Simulation summary

the RPA on formation and cohesion (on r²SCAN's orbitals) gives K₂Pd₃Ge (R-3m) an E_f (RPA) of -0.22 eV/atom. Experimentally, LiCl (Fm-3m) has a cohesive energy of 689.66 kJ/mol, or 3.5739 eV per atom (298.15 K, atomisation enthalpy at 298 K). Experimentally, LiCl (cubic, Fm-3m) has a formation enthalpy of -408.8 kJ/mol (298 K). the RPA on formation and cohesion (on r²SCAN's orbitals) gives LiCl (P63/mmc) an E_f (RPA) of -2.08 eV/atom and a cohesive energy in the random-phase approximation of 3.38 eV/atom. the RPA on formation and cohesion (on r²SCAN's orbitals) predicts that Sc₄PtGa₃ (Amm2) has an E_f (RPA) of -0.79 eV/atom and a cohesive energy in the random-phase approximation of 4.48 eV/atom. As measured, MgAl2O4 (Fd-3m) has a formation enthalpy of -553 kcal/mol, or -3.43 eV/atom (spinel, 298 K) and a cohesive energy of 6.101 eV per atom. the RPA on formation and cohesion (on r²SCAN's orbitals) gives MgAl₂O₄ spinel an E_f (RPA) of -3.36 eV/atom and a cohesive energy in the random-phase approximation of 5.88 eV/atom. the RPA on formation and cohesion (on r²SCAN's orbitals) gives La₂Mo₂O₉ (P1) an E_f (RPA) of -2.73 eV/atom. the RPA on formation and cohesion (on r²SCAN's orbitals) predicts that MgB₂O₄ (C2/c) has an E_f (RPA) of -2.67 eV/atom and a cohesive energy in the random-phase approximation of 5.87 eV/atom. the RPA on formation and cohesion (on r²SCAN's orbitals) gives TaV₂In (Fm-3m) (remark: from fcc In) an E_f (RPA) of 0.11 eV/atom. the RPA on formation and cohesion (on r²SCAN's orbitals) predicts that YPtAl (P-6m2) has an E_f (RPA) of -1.06 eV/atom and a cohesive energy in the random-phase approximation of 5.42 eV/atom. the RPA on formation and cohesion (on r²SCAN's orbitals) gives chalcopyrite BeSiAs₂ (remark: from grey As) an E_f (RPA) of -0.32 eV/atom. As measured, MoSi2 (I4/mmm) has a formation enthalpy of -131.4 kJ/mol (298 K). the RPA on formation and cohesion (on r²SCAN's orbitals) gives α-MoSi2 (I4/mmm) an E_f (RPA) of -0.44 eV/atom and a cohesive energy in the random-phase approximation of 5.53 eV/atom. the RPA on formation and cohesion (on r²SCAN's orbitals) predicts that MoMnSb2 (P21/m) (remark: from α-Mn) has an E_f (RPA) of -0.08 eV/atom. the RPA on formation and cohesion (on r²SCAN's orbitals) gives HfZrPd₆ (R-3m) (remark: from hcp Zr) an E_f (RPA) of -0.88 eV/atom. the RPA on formation and cohesion (on r²SCAN's orbitals) predicts that BeB₂C₂ (Pmc2₁) has an E_f (RPA) of -0.17 eV/atom and a cohesive energy in the random-phase approximation of 5.89 eV/atom. the RPA on formation and cohesion (on r²SCAN's orbitals) gives B₂PS (P-3m1) an E_f (RPA) of -0.46 eV/atom and a cohesive energy in the random-phase approximation of 4.77 eV/atom. the RPA on formation and cohesion (on r²SCAN's orbitals) predicts that LaYRhAl₄Si₂ (Amm2) has an E_f (RPA) of -0.52 eV/atom.